crystal, case, method, remark, result
bare monoclinic ZrO2(-111), "surface Zr atom (bonded to 5 O, and to C of the adsorbate; 1.0 Å below the adsorbate-free surface's top heavy atom) beside reacted CF2 (split into CF (on O and Zr) and F (on Zr)), coverage 0.75 per nm²", HSE06 ΔSCF on r2SCAN+rVV10 geometries, "its lab check passed, but had no case like this; its calibration, in a metal, may not carry over; other products may be lower; less sure for a transition metal in a compound", "core-level Zr 3d5/2 binding energy (from the vacuum level of the adsorbate-free surface, calibrated to one measured line) 186.73 eV"
the reaction NH2* + O* → NH* + OH* on Si/Ti-terminated Ti5Si3(0001), -, harmonic transition-state theory on r2SCAN+rVV10//rev-vdW-DF2, "the same calculation in rev-vdW-DF2 missed its lab check on barriers; run without spin, with rev-vdW-DF2's change with spin added; the program warned about an electronic state; an adsorbed atom has sunk below the surface; a much lower path may exist", "log10 of the forward rate constant in s⁻¹ (200 °C, per site at unit coverages) -15.5; log10 of the forward rate constant in s⁻¹ (300 °C, per site at unit coverages) -10.6; log10 of the forward rate constant in s⁻¹ (400 °C, per site at unit coverages) -7.2"